DFT results

crystal  space group  system  functional  remark  result
unsupported (100) nanosheet comprising 8 cationic layers of orthorhombic Pca21-HfO2  -  in-plane variable-cell relaxation, area A taken as cut, bare surfaces, polar axis ∥ [001]  r2SCAN on r2SCAN+rVV10 geometries  not checked against measurements  surface energy (mean of both faces) 1.54 J/m2; ΔE vs. bulk monoclinic (P21/c) 365.6 meV per cation; bulk energy of the parent phase with respect to monoclinic P21/c bulk 61.7 meV per cation; magnitude of the vacuum-level offset between the two faces 0.00 eV
t-ZrO2 (112) slab in vacuum (P42/nmc, 8 cation layers)  -  hkl for a 3.6 × 3.6 × 5.2 Å cell, ε_biax = -3%, bare  HSE06 on r2SCAN+rVV10 geometries  not checked against measurements; it may have no barrier to the lower form; only metastable  surface energy (mean of both faces, relative to the equally strained crystal) 1.50 J/m2; total energy minus that of the strain-free bulk P21/c structure 558.1 meV per cation; magnitude of the vacuum-level offset between the two faces 0.00 eV
a free-standing (110) film of 6 cation layers cut from tetragonal (P42/nmc) Hf0.5Zr0.5O2  -  indexed on a 3.6 × 3.6 × 5.2 Å cell, Hf and Zr in alternate planes, with 1 × (O added as a peroxide) on each face per 26 Å² cell  LDA on r2SCAN+rVV10 geometries  not checked against measurements; it may have no barrier to the lower form; only metastable  surface energy (mean of both faces, relative to the crystal and free O2 at 0 K) 1.83 J/m2; energy above the monoclinic bulk (space group P21/c), with O2 referenced to the free molecule at 0 K 584.6 meV per cation; adsorption energy per O atom as peroxide, relative to the bare film and O2 (negative if favorable) -0.583 eV; magnitude of the vacuum-level offset between the two faces 0.07 eV
a free-standing (001) film of 10 cation layers cut from rutile (P42/mnm) TiO2  -  2×2 cell, with 8 H2O taken up on each face per 84 Å² cell  PBEsol on r2SCAN+rVV10 geometries  the same calculation in r2SCAN+rVV10 missed its lab check  surface energy (mean of both faces, relative to the crystal and free H2O at 0 K) -0.37 J/m2; integral adsorption energy per H2O, starting from the uncovered film (negative for exothermic uptake) -1.104 eV
a free-standing (100) film of 8 cation layers cut from rock salt (Fm-3m) MgO  -  2×2 cell, with 2 NH3 taken up on each face per 35 Å² cell  PBEsol on r2SCAN+rVV10 geometries  not checked against measurements  surface energy (mean of both faces, relative to the crystal and free NH3 at 0 K) 0.57 J/m2; energy relative to the bulk rock salt (Fm-3m) phase and free NH3 at 0 K 78.5 meV per cation; integral adsorption energy per NH3, starting from the uncovered film (negative for exothermic uptake) -0.467 eV
RuAl  Pm-3m  (210) surface, unreconstructed, vicinal to (110), second lowest-energy edge termination in PBEsol at midway chemical potentials, whose least coordinated atom is Ru with 8 neighbours, with 0.5 fewer Al atoms per period than the crystal and its terraces would have  DFT (PBEsol)  not checked against measurements  surface energy (chemical potentials midway between the pure elements' limits) 3.47 J/m2
freestanding (10-10)-oriented film of wurtzite AlN (P63mc, 6 cation layers thick)  -  in-plane lattice constants optimized, areas taken before relaxation, unpassivated  HSE06 on r2SCAN+rVV10 geometries  not checked against measurements  surface energy (mean of both faces) 2.34 J/m2; formation energy E_f with respect to bulk wurtzite (P63mc) 375.7 meV per cation; magnitude of the vacuum-level offset between the two faces 0.00 eV
freestanding (001)-oriented film of GeO2 in the α-PbO2 structure (Pbcn, 3 cation layers thick)  -  Miller indices referred to a 4.3 × 5.3 × 4.8 Å cell, clean surface  LDA on r2SCAN+rVV10 geometries  not checked against measurements; it may have no barrier to the lower form; only metastable  surface energy (mean of both faces) 1.81 J/m2; total energy referenced to the bulk rutile structure (space group P42/mnm) 955.9 meV per cation; magnitude of the vacuum-level offset between the two faces 0.00 eV